Task: estimate the optB88-vdW//rev-vdW-DF2 result for scission of surface-bound CHC(O)CHC into surface-bound CCHCO and CH on Mo(110) (remark: the same calculation in rev-vdW-DF2 missed its lab check).
Answer: activation barrier from the adsorbed reactant 0.68 eV

Q: What does optB88-vdW//rev-vdW-DF2 give for scission of surface-bound SiF3CH3 into surface-bound CH3 and SiF3 on Ru(0001) (remark: the same calculation in rev-vdW-DF2 missed its lab check)?
A: The activation barrier from the adsorbed reactant is 0.89 eV and the energy of the transition state relative to the gas-phase reactant is 0.49 eV.

Q: What does rev-vdW-DF2 give for cyclo[C(CH2CH3)CH2CH2CH2CH2]* → cyclo[C(CH2CH3)CH2CH2CH2CH]* + H* on Rh(211) (remark: this method missed its lab check)?
A: The activation barrier from the adsorbed reactant is 0.05 eV.